DFT results

Co6OF11 [Amm2] was studied in derived from the filling of voids (a learned potential's choice of filling), where its Li intercalation capacity equals 46 mAh/g.
SrCoB2O6 [R-3] (element: Li) was studied in derived from the filling of voids (a learned potential's choice of filling), where its Li intercalation capacity equals 99 mAh/g.
Within derived from the filling of voids (a learned potential's choice of filling), FeCdF6 [C2] (element: Li) is found to have a Li intercalation capacity of 93 mAh/g.